| crystal | symmetry | functional | density of states within about 0.4 eV of the Fermi level [states/eV per atom] |
|---|---|---|---|
| Cu3AsSe4 | I-42m | optPBE-vdW | 0.496 |